First-principles data

RPBE gives GB diffusion of Cu in the Σ5 (310)[001] symmetric tilt GB of fcc Al (remark: the same calculation in r2SCAN missed its lab check) a segregation energy from its most stable site in bulk Al (negative if bound) of -0.34 eV.